Calculated properties

Compound & Space group & System & Functional & Remark & ⁶⁹Ga principal hyperfine coupling constant (smallest in magnitude) [MHz] & ⁶⁹Ga A-tensor eigenvalue of intermediate magnitude [MHz] & ⁶⁹Ga principal hyperfine coupling constant (largest in magnitude) [MHz] \\
\hline
wurtzite GaN & P63mc & Sc on Ga's site next to interstitial N, charge 0, spin 1/2, about C1 symmetry, nucleus: Ga with 4 N at 1.91 to 1.96 Å, 4.39 Å from the atom with the most spin & HSE06 hybrid DFT & the isotropic part lacks core polarization & 9.77 & 9.81 & 14.1 \\
GaAs & - & Ga$_\text{As}$–V$_\text{As}$, charge +2, spin 1/2, about Cs symmetry, nucleus: Ga with 4 As at 2.45 to 2.47 Å, 6.15 Å from the atom with the most spin, mean of 2 alike & HSE06 hybrid DFT & probably depends on the cell's size; the isotropic part lacks core polarization & 11.8 & 12.7 & 31.9 \\